r²SCAN gives magnesium replacing silicon at the Frank partial dislocation bordering an inserted extra plane in silicon (Fd-3m) (Burgers vector 1/3⟨111⟩, line along ⟨110⟩, fault plane (111), core structure: 5/7 ring, with every atom fourfold, one defect per 15.4 Å of line) (remark: this method missed its lab check) a defect–dislocation interaction energy at E$_{F}$ = E$_{g}$/2 above the VBM, attraction counted as positive, charge 0 at the core and -1 in bulk of 2.55 eV and a binding energy to the dislocation in charge state 0 (positive = attractive) of 2.67 eV. PBEsol gives interstitial C at the 1/2⟨111⟩ 71° mixed dislocation in Mo (Im-3m) (Burgers vector 1/2⟨111⟩, line along ⟨111⟩, glide plane (110), one defect per 8.1 Å of line) (remark: the same calculation in r2SCAN missed its lab check in other metals) a binding energy to the dislocation (positive = attractive) of 1.62 eV. r²SCAN gives interstitial Zn at the core of the 90° Shockley partial dislocation with As core atoms in gallium arsenide (F-43m) (Burgers vector 1/6⟨112⟩, line along ⟨110⟩, glide plane (111), core structure: glide set, with the double-period reconstruction, one defect per 16.0 Å of line) (remark: this method missed its lab check in Si; the core shifts or is rebuilt, so it depends on the defects' spacing; includes the potential of a charged line, which depends on the cell) a defect–dislocation interaction energy, attraction counted as positive, Fermi energy 0.2 eV above the valence band edge of 1.11 eV and a defect–dislocation interaction energy, attraction counted as positive, Fermi energy 0.82 eV above the valence band edge of 3.05 eV. r²SCAN gives boron replacing carbon at the silicon-core 90° Shockley partial basal dislocation in silicon carbide (P6$_{3}$mc) (4H polytype, Burgers vector 1/3⟨1-100⟩, line along ⟨11-20⟩, glide plane (0001), core structure: glide set, with the double-period reconstruction, one defect per 12.3 Å of line) (remark: this method missed its lab check in Si) a binding energy to the dislocation in charge state -1 (positive = attractive) of 0.94 eV, a binding energy to the dislocation in charge state +1 (positive = attractive) of 2.82 eV and a binding energy to the dislocation in charge state 0 (positive = attractive) of 1.50 eV. r2SCAN on PBEsol geometries gives interstitial He at the 1/2⟨111⟩ 71° mixed dislocation in W (Im-3m) (Burgers vector 1/2⟨111⟩, line along ⟨111⟩, glide plane (110), one defect per 8.2 Å of line) (remark: this method missed its lab check) a binding energy to the dislocation (positive = attractive) of 3.07 eV. dielectric-dependent r2SCAN hybrid on r2SCAN geometries gives Li_i at a pure-edge threading dislocation with b = 1/3⟨11-20⟩ in gallium nitride (P6$_{3}$mc) (Burgers vector 1/3⟨11-20⟩, line along [0001], glide plane (1-100), core structure: 5/7 ring, one defect per 10.4 Å of line) (remark: the same calculation in r2SCAN missed its lab check in Si) a binding energy to the dislocation in charge state +1 (positive = attractive) of 1.99 eV. RPBE on PBEsol geometries gives Mn solute substituting for Cu at the edge dislocation with Burgers vector 1/2⟨110⟩ in copper (Fm-3m) (1/2⟨110⟩(111) slip system, dislocation line along ⟨112⟩, one defect every 8.7 Å along the dislocation) (remark: the same calculation in r2SCAN missed its lab check) a binding energy to the dislocation (positive = attractive) of 0.10 eV. HSE06 on r2SCAN geometries predicts that Sb substituting for Ge at the Lomer dislocation in germanium (Fd-3m) (Burgers vector 1/2⟨110⟩, line along ⟨110⟩, glide plane (001), core structure: 5/7 ring, one defect per 16.1 Å of line) (remark: the same calculation in r2SCAN missed its lab check in Si; an electronic state is unsure; the crystal between the cell's cores is strongly sheared) has a binding energy to the dislocation in charge state +1 (positive = attractive) of 0.35 eV. PBEsol gives Au on Rh's site at the 1/2⟨110⟩ 60° dislocation in Rh (Fm-3m) (Burgers vector 1/2⟨110⟩, line along ⟨110⟩, glide plane (111), one defect per 8.0 Å of line) (remark: the same calculation in r2SCAN missed its lab check in other metals) a binding energy to the dislocation (positive = attractive) of 0.45 eV. HSE06 on r2SCAN geometries predicts that Si on In's site at the P core of the 30° Shockley partial in InP (F-43m) (Burgers vector 1/6⟨112⟩, line along ⟨110⟩, glide plane (111), core structure: glide set, with its core atoms paired along the line, one defect per 16.7 Å of line) (remark: the same calculation in r2SCAN missed its lab check in Si; includes the potential of a charged line, which depends on the cell) has a defect–dislocation interaction energy, attraction counted as positive, Fermi energy 0.55 eV above the valence band edge of 0.24 eV and a defect–dislocation interaction energy, attraction counted as positive, Fermi energy 1.29 eV above the valence band edge of 0.77 eV. RPBE on PBEsol geometries gives interstitial O atom at a basal edge dislocation with b = 1/3⟨11-20⟩ in ruthenium (P6$_{3}$/mmc) (b = 1/3⟨11-20⟩, line direction ⟨1-100⟩, slip plane (0001), one defect per 9.3 Å of dislocation line) (remark: the same calculation in r2SCAN missed its lab check in other metals) a binding energy to the dislocation (positive = attractive) of 2.42 eV. PBEsol gives S interstitial at the 1/2⟨110⟩ edge dislocation in iridium (Fm-3m) (1/2⟨110⟩(111) slip system, dislocation line along ⟨112⟩, one defect every 9.4 Å along the dislocation) (remark: the same calculation in r2SCAN missed its lab check in other metals) a binding energy to the dislocation (positive = attractive) of 4.93 eV. r2SCAN on PBEsol geometries predicts that Ta on Nb's site at the 1/2⟨111⟩ edge dislocation in Nb (Im-3m) (Burgers vector 1/2⟨111⟩, line along ⟨112⟩, glide plane (110), one defect per 8.0 Å of line) (remark: this method missed its lab check in other metals; only the best place tried, as it's hardly bound or is repelled) has a binding energy to the dislocation (positive = attractive) of -0.02 eV.